## LaAlO3 in non-crystalline form, reaction Al-O + H2S → Al-SH + H-O of one molecule with one Al-O bond, at one 1.73 Å bond chosen for a low-energy saddle point, where the Al under attack has 4 O neighbours and the leaving O has 2 Al and 1 La, its other bonds lying at 114° and 138° to this one
r²SCAN on r²SCAN+rVV10 geometries results
remark: not checked against measurements; a learned potential made the glass; other bonds change too; the search is unsure in glasses with a metal; includes a lasting rearrangement of the glass
energy of the molecule beside the bond before it reacts (relative to the free gas and the empty glass): 1.44 eV

## Nb2O5 in non-crystalline form, reaction Nb-O + HF → Nb-F + H-O of one molecule with one Nb-O bond, for one representative 1.9 Å Nb–O bond, attacked Nb coordinated by 6 O, leaving O by 3 Nb, at 106° and 131° to the breaking bond
r²SCAN on r²SCAN+rVV10 geometries results
remark: not checked against measurements; a learned potential made the glass; other bonds change too; the search is unsure in glasses with a metal
energy of the molecule beside the bond before it reacts (relative to the free gas and the empty glass): -0.30 eV

## GeSe in non-crystalline form, reaction Ge-Ge + HF → Ge-F + H-Ge of one molecule with one Ge-Ge bond, cleaving one typical 2.53 Å bond, attacked Ge center with 2 Se and 2 Ge ligands, leaving Ge with 2 Se and 2 Ge, angles to the bond at the leaving atom 95°, 108° and 139°
rev-vdW-DF2 on r²SCAN+rVV10 geometries results
remark: not checked against measurements; a learned potential made the glass
energy of the molecule beside the bond before it reacts (relative to the free gas and the empty glass): -0.20 eV

## hydrogen-free silicon oxycarbide glass with 9 atomic percent carbon (simulated as Si42C10O64), reaction Si-C + H2S → Si-SH + H-C of one molecule with one Si-C bond, for a representative 1.89 Å bond between the Si under attack (bound to 2 O, 2 C) and the leaving-group C (bound to 4 Si, at 82°, 112° and 120° to the bond)
r²SCAN+rVV10 results
remark: not checked against measurements; the glass is a bond-switching model
energy of the molecule beside the bond before it reacts (relative to the free gas and the empty glass): -0.42 eV